Formula; Symmetry; System; Functional; Remark; Result
TlSmMo2O8; P4/nnc; -; hybrid DFT (HSE06); -; "high-frequency dielectric constant ε∞ 3.84; refraction index 1.96; birefringence 0.016; sub-bandgap reflectance 0.105; optical polarizability 21.6 Å³ per formula unit"
In(TeO3)F; P2_1/c; valence-band holes; HSE06 + spin-orbit coupling; -; "thermoelectric power at 600 K and a carrier density of 1e+18 cm⁻³ 750 μV K⁻¹; thermoelectric power at 600 K and a carrier density of 1e+19 cm⁻³ 552 μV K⁻¹; thermoelectric power at 600 K and a carrier density of 1e+20 cm⁻³ 355 μV K⁻¹; thermoelectric power at 600 K and a carrier density of 1e+21 cm⁻³ 168 μV K⁻¹"
BaB2S4; Cc; -; DFT (r2SCAN); -; "Ba RMS displacement per axis at 298 K 0.137 Å; B RMS displacement per axis at 298 K 0.112 Å; S RMS displacement per axis at 298 K 0.125 Å"
SrCaAuBi; F-43m; -; r²SCAN and r²SCAN+rVV10; -; "high-frequency dielectric constant ε∞ 27.6; ionic dielectric constant 12.5; refraction index 5.26; birefringence 0.000; sub-bandgap reflectance 0.463; optical polarizability 24.7 Å³ per formula unit"
Sr3MgGe2O8; C2/c; at 300 K; DFT (r2SCAN); -; "heat-carrier mean free path (median) 4.8 nm; median group velocity of heat-carrying phonons 2.3 km s⁻¹; median relaxation time of heat-carrying phonons 1.9 ps"
BaZnSn; P6_3/mmc; -; PBEsol + spin-orbit coupling; -; "ħω_p,a 2.0 eV; c-axis plasma frequency 1.0 eV"
NiP2Se6; C2; -; r²SCAN + spin-orbit coupling; The undoped crystal's own electrons and holes change the coefficient by 10 μV/K or more up to 10¹⁸ per cm³ at 300 K, up to 10²⁰ at 600 K and up to 10²¹ at 900 K, and the second set's often at heavier doping and lower temperature too. Those values, of which some even have their sign reversed, hang on the gap, and on giving electrons and holes the same relaxation time. r2SCAN usually makes a gap too narrow. HSE06 gives these bands a gap of 0.56 eV; "σ3/τ (undoped, 300 K) 0.025 ×10¹⁸ per Ω m s; σ3/τ (undoped, 600 K) 0.66 ×10¹⁸ per Ω m s; σ3/τ (undoped, 900 K) 2.6 ×10¹⁸ per Ω m s"
RbSc3F10; Pmma; -; DFT (r2SCAN); has imaginary modes; "minimum phonon frequency (negative if imaginary) -18 cm-1; phonon cut-off frequency ν_max 654 cm-1; highest long-wavelength LO phonon frequency ωLO 649 cm-1"